Simulation summary

r²SCAN gives the (001) surface of Zr2(PO4)2(SeO4) (Cc) (ending in O over Zr, from the bulk band edges) an ionization potential (IP) of 8.25 eV.
r²SCAN gives the (010) surface of Cs₂Zn(N₃)₄ (Pca2₁, #29) (outermost layer Cs (out of Cs₂N₂), subsurface a half layer of N, a half layer of N, a half layer of N, CsN₂ (out of Cs₂N₂) and N, from the bulk band edges) an ionization potential (IP) of 4.69 eV.
r2SCAN+rVV10 predicts that the (110) surface of Cu₂In₂Te₃S (C2, #5) (outermost layer Te, subsurface In, from the bulk band edges) has an ionization potential (IP) of 4.90 eV.
r²SCAN gives the (201̄) surface of Bi₂WO₆ (C2/m, #12) (outermost layer 2 O, subsurface O, from the bulk band edges) an ionization potential (IP) of 6.78 eV.
r2SCAN+rVV10 predicts that the (111̄) surface of Cu₂MgSiTe₃S (Cm, #8) (outermost layer a half layer of Mg, subsurface Te, from the bulk band edges) has an ionization potential (IP) of 4.87 eV.
HSE gives the (101) surface of ZnIn₂SnAs₄ (I4̄2m, #121) (outermost layer a half layer of Zn, subsurface As, from the bulk band edges) an ionization potential (IP) of 5.13 eV.
HSE gives the (110) surface of Cu₂CdGeSe₃S (Cm, #8) (outermost layer a half layer of Cd, subsurface Se, from the bulk band edges) an ionization potential (IP) of 5.32 eV.
HSE predicts that the (010) surface of Ba₅CaTe₆ (C2/m, #12) (outermost layer 2 Ba, subsurface 2 Te, from the bulk band edges) has an ionization potential (IP) of 4.55 eV.
HSE predicts that the (100) surface of SrSc2O4 (Pnma) (ending in Sr over O, from the bulk band edges) has an ionization potential (IP) of 4.91 eV.
r²SCAN predicts that the (010) surface of pseudowollastonite (CaSiO₃) (C2/c, #15) (outermost layer Ca₄Si₂O₁₀, subsurface 2 Si, from the bulk band edges) has an ionization potential (IP) of 6.79 eV.
HSE gives the (110) surface of melilite-type Ba₂ZnGe₂O₇ (outermost layer Ba, subsurface 2 O, from the bulk band edges) an ionization potential (IP) of 5.86 eV.
r2SCAN+U gives the (101̄) surface of double perovskite Y₂NiMnO₆ (outermost layer O, subsurface O and O, from the bulk band edges) an ionization potential (IP) of 6.03 eV.
r²SCAN gives the (110) surface of CuAlTeSe (Cc) (ending in Cu over Te and Cu, from the bulk band edges) an ionization potential (IP) of 4.96 eV.
HSE gives the (10-10) surface of Ge3Te2Se (P3m1) (ending in GeTe over GeTe, from the bulk band edges) an ionization potential (IP) of 4.71 eV.
r2SCAN+rVV10 gives the (112̄) surface of C₁₀H₈Br₄CdN₂ (P2₁/c, #14) (outermost layer Br (out of HBr₂), subsurface Cd, HBr₂ and N, from the bulk band edges) an ionization potential (IP) of 6.78 eV.
r²SCAN gives the (001) surface of Sr₂RhSbO₆ (P2₁/c, #14) (outermost layer 2 O, subsurface RhSb, from the bulk band edges) an ionization potential (IP) of 5.35 eV.
r²SCAN predicts that the (102̄) surface of YP₅ (P2₁/m, #11) (outermost layer a half layer of P, subsurface YP₂, from the bulk band edges) has an ionization potential (IP) of 5.71 eV.
HSE gives the (010) surface of Zn2SiO5 (Imm2) (ending in 2 O over 2 Zn, from the bulk band edges) an ionization potential (IP) of 8.23 eV.
r²SCAN gives the (113̄) surface of double perovskite La₂ZnIrO₆ (outermost layer O, subsurface 3 O, from the bulk band edges) an ionization potential (IP) of 4.52 eV.
r2SCAN+rVV10 predicts that the (112̄0) surface of HgTe (P3₂21, #154) (outermost layer Hg (out of 3 Hg), subsurface 2 Te and 3 Hg, from the bulk band edges) has an ionization potential (IP) of 4.91 eV. Measurements on HgTe (F-43m) find an ionisation energy of 5.5 eV (photoelectric threshold).
r²SCAN gives the (301̄) surface of Mg₂Si₂As₃P (C2, #5) (outermost layer As, subsurface Mg₂Si₂AsP, from the bulk band edges) an ionization potential (IP) of 5.51 eV.
HSE gives the (101̄1) surface of MgIrF₆ (R3̄, #148) (outermost layer a half layer of Mg, subsurface F, from the bulk band edges) an ionization potential (IP) of 8.84 eV.
r²SCAN predicts that the (001) surface of SrCu₂O₃ (Cmmm, #65) (outermost layer a half layer of Sr, subsurface Cu₂O₃, from the bulk band edges) has an ionization potential (IP) of 1.98 eV.
r2SCAN+rVV10 gives the (101̄) surface of BaYAgSe₃ (P2₁/m, #11) (outermost layer Ba, subsurface Se, from the bulk band edges) an ionization potential (IP) of 2.91 eV.
HSE gives the (101̄) surface of Sr₃Ga₃N₅ (P1̄, #2) (outermost layer Sr, subsurface Ga, from the bulk band edges) an ionization potential (IP) of 3.07 eV.
r²SCAN gives the (101̄0) surface of Ba₇Nb(BO₃)₆ (R3̄, #148) (outermost layer 2 O, subsurface BaB₂O, from the bulk band edges) an ionization potential (IP) of 2.04 eV.
r²SCAN gives the (001) surface of SrCu₂(BO₃)₂ (I4/mcm, #140) (outermost layer a half layer of Sr, subsurface Cu₂B₂O₆, from the bulk band edges) an ionization potential (IP) of 3.16 eV.
r²SCAN gives the (100) surface of cubic CaTa₂O₆ (outermost layer a half layer of CaO₂, subsurface O, from the bulk band edges) an ionization potential (IP) of 7.16 eV.
HSE gives the (010) surface of Ge₅Te₄S (Imm2, #44) (outermost layer GeTe, subsurface Te, from the bulk band edges) an ionization potential (IP) of 4.27 eV.
HSE predicts that the (110) surface of SnGe₂O₆ (C2/c, #15) (outermost layer O, subsurface O and Sn, from the bulk band edges) has an ionization potential (IP) of 8.82 eV.
HSE predicts that the (101) surface of K₂TiF₅ (Pnma, #62) (outermost layer 2 K, subsurface KF₂, from the bulk band edges) has an ionization potential (IP) of 3.53 eV.
HSE predicts that the (001) surface of Ca₂InNbO₆ (P2₁/c, #14) (outermost layer 2 O, subsurface InNb, from the bulk band edges) has an ionization potential (IP) of 7.31 eV.